Computed values

Crystal  Symmetry  Case  Method  Remark  Specific surface energy [J m-2]
cubic RuYLiH₆ (111) surface  F-43m, cubic  -  r2SCAN meta-GGA  may be polar  1.1
Ba2MnO4  Pnma  (100) surface  r2SCAN meta-GGA  may be polar  0.7
B27 titanium monosilicide (001) surface  -  -  r2SCAN meta-GGA  -  2.0
Ca2CoIrO6  P21/c  (010) surface  r2SCAN meta-GGA  -  1.2